DFT-PBE run on hexagonal SiPb(11-20) slab in No. 186, 4.4 Å thick film finished: ionization energy = 4.75 eV